First-principles data

Q: What does SevenNet-0 (machine-learned potential) give for orthorhombic Mg3HgSe4 (Cmmm)?
A: The GH is 19.92 GPa, the modulus of elasticity (Hill average) is 53.94 GPa, the Poisson's ratio (Voigt–Reuss–Hill average) is 0.354, the longitudinal sound velocity vl (polycrystalline) is 3.978 km/s, the speed of sound (shear waves, polycrystal) is 1.893 km/s and the Debye temperature ΘD from the average sound velocity is 226.2 K.

Q: What does rMS-RPBEl give for orthorhombic Fr2S3 (Cmc2_1) (remark: doubtful: it relaxed to a cell whose proportions differ from the given one's by over 8%)?
A: The E_form is -0.76 eV/atom.

Q: What does r2SCAN give for TaAs (I41md) (+1.5% uniaxial strain along [001])?
A: The lowest optical phonon frequency at Γ (imaginary shown as negative) is 122.8 cm⁻¹.

Q: What does r²SCAN+D3(BJ)-ATM give for tetragonal Zr4Ta4AgAu3 (I4mm)?
A: The DOS within ~0.4 eV of EF is 0.781 states/eV per atom.

Q: What does PBEsol+DMFT give for cubic V3SnN (Pm-3m)?
A: The largest persistent d-electron local moment in the paramagnet is 0.440 Bohr magnetons, the largest instantaneous d-electron local moment is 1.930 Bohr magnetons and the quasiparticle mass enhancement factor m*/mb is 1.507.

Q: What does MACE-MPA-0 (machine-learned potential) give for trigonal Ti2N (dititanium nitride) (P-3m1) (+3.6% shear strain between [11-20] and [1-100])?
A: The lowest optical phonon frequency at Γ (imaginary shown as negative) is 181.4 cm⁻¹.

Task: estimate the MACE-MPA-0 (machine-learned potential) result for monoclinic GaSbTe3 (P2_1/m).
Answer: compression modulus 22 GPa

Task: estimate the PET-OMAD-S (machine-learned potential) result for monoclinic In3GaS4 (Pm).
Answer: cell volume per atom 22.3 A^3/atom

Q: What does HSE12 give for AuAlSiSe4 (I-4)?
A: The C13 is 32.83 GPa, the C33 is 65.13 GPa, the C44 is 30.39 GPa, the Poisson's ratio (Voigt–Reuss–Hill average) is 0.256, the longitudinal sound velocity vl (polycrystalline) is 3.621 km/s and the speed of sound (shear waves, polycrystal) is 2.073 km/s.

Q: What does r2SCAN give for cubic MgMo2O4 (Fd-3m) (at 12 GPa) (remark: without LO-TO splitting)?
A: The highest Γ-point phonon frequency is 808 cm⁻¹.

Q: What does r²SCAN+D3(BJ) give for Au2P2Se3O (Cm)?
A: The average distance from the O site to its first coordination shell is 1.536 angstrom.

Task: estimate the r²SCAN+SOC result for orthorhombic Ba2Zn4Bi3P (C222) (+3% biaxial strain in the (001) plane, other dimensions held) (remark: doubtful).
Answer: DOS within ~0.2 eV of EF 0.254 states/eV per atom and strain-induced change in total energy 14.97 meV atom⁻¹

Task: estimate the PBEsol+DMFT result for ScTi3 (P63/mmc).
Answer: largest persistent d-electron local moment in the paramagnet 0.159 Bohr magnetons, largest instantaneous d-electron local moment 1.690 Bohr magnetons and quasiparticle mass enhancement factor m*/mb 1.203

Q: What does HSE12 give for rhombohedral KRhSe2 (R3m) (-1.5% biaxial strain in the (0001) plane)?
A: The lowest optical phonon frequency at Γ (imaginary shown as negative) is 99.42 cm⁻¹.

Q: What does PET-OMat-S (machine-learned potential) give for Sc2AlN3 (Cmcm)?
A: The lowest optical phonon frequency at Γ (imaginary shown as negative) is -57.97 cm⁻¹.

Q: What does PBEsol give for GaAl3P3Sb (Pmm2) (remark: without LO-TO splitting)?
A: The highest Γ-point phonon frequency is 433 cm⁻¹.

Task: estimate the MACE-MPA-0 (machine-learned potential) result for cubic Eu2FeH6 (Fm-3m) (+1% biaxial strain in the (001) plane).
Answer: strain-induced change in total energy 0.906 meV atom⁻¹ and mean in-plane stress σ∥ (positive = tensile) 1.365 GPa

Task: estimate the PBEsol result for hexagonal Zr3In (P6_3/mmc).
Answer: DOS within ~0.2 eV of EF 0.937 states/eV per atom

Q: What does r2SCAN give for orthorhombic CaIn2Zn2 (Fmmm)?
A: The computed energy band gap is 0.00 eV.

Task: estimate the HSE06 result for orthorhombic SrYPtGa (Amm2).
Answer: compression modulus 51 GPa

Task: estimate the r2SCAN result for trigonal YIn2S3 (P-3m1).
Answer: compression modulus 48 GPa

Task: estimate the GFN1-xTB (tight binding) result for zinc-blende aluminum monophosphide.
Answer: cell volume per atom 21.5 A^3/atom

Task: estimate the LDA result for Au4CaSb2 (R-3m).
Answer: cell volume per atom 20.9 A^3/atom

Q: What does PBEsol0 give for cubic AlIn3N4 (P-43m) (remark: doubtful: it includes the strain energy of another functional's geometry)?
A: The AlN–InN mixing energy (F-43m endmembers as reference) is 34.41 meV atom⁻¹.

Task: estimate the PET-OMAD-S (machine-learned potential) result for tetragonal MgSeO4 (magnesium selenate) (I-4).
Answer: GH 8.99 GPa, modulus of elasticity (Hill average) 21.84 GPa, energy difference ΔE with respect to the Cmcm phase 60.58 meV atom⁻¹, Poisson's ratio (Voigt–Reuss–Hill average) 0.214, longitudinal sound velocity vl (polycrystalline) 3.162 km/s and speed of sound (shear waves, polycrystal) 1.906 km/s

Q: What does PET-MAD-S 1.6 (machine-learned potential) give for hexagonal ZrAg3 (P6_3/mmc)?
A: The E_form is 0.03 eV/atom.

Q: What does HSE06 give for monoclinic K3MgZnBiO6 (C2)?
A: The computed minimum vertical band gap is 3.434 eV.

Q: What does vdW-DF3-opt1 give for Sr2ZnGa3Al4 (P-4m2)?
A: The cell volume per atom is 20.5 A^3/atom.

Q: What does HSE06 give for TiP-type zirconium monoarsenide (+1.8% shear strain between [11-20] and [0001])?
A: The DOS within ~0.2 eV of EF is 0.255 states/eV per atom.

Task: estimate the r2SCAN result for Ge2Si (I-4m2) (remark: without LO-TO splitting).
Answer: highest Γ-point phonon frequency 407 cm⁻¹

Task: estimate the r2SCAN result for B2 NiMn (Pm-3m) (+3% uniaxial strain along [001]).
Answer: density 7.571 g/cm3, mean nearest-neighbor separation 2.531 angstrom, minimum first-shell coordination distance d_min of Ni 2.531 angstrom, longest center-to-vertex distance in the Ni coordination polyhedron 2.531 angstrom and average strain perpendicular to the loading direction -1.540 %

Q: What does PBEsol give for monoclinic MgAgInGa (Cm) (remark: without LO-TO splitting)?
A: The highest Γ-point phonon frequency is 227 cm⁻¹.